With HSE06+D3(BJ), we obtain for tin on the gallium site (Sn$_{\mathrm{Ga}}$) in rhombohedral In$_{3}$GaTeSe$_{3}$ (R3m) (site fraction 1/4) a calculated gap between the highest occupied and lowest unoccupied levels of 0.000 eV.
Calculations on a (110)-oriented slab of TiAuZn$_{2}$ (around 9 angstroms thick, outermost zinc swapped out for magnesium) with vdW-DF2 yield a work function Φ of 4.30 eV.
Calculations on In substituting for Mo (site 1 of 2) in beta-MgMoO4 (C2/m) (1 in 4) with DFT (PBEsol) yield an energy of substitution of 9.40 eV.
With HSE12s, we obtain for a (001) slab of orthorhombic TiCoAl (Cmcm) (8.0 Å slab) a calculated band gap E$_{g}$ of 0.00 eV.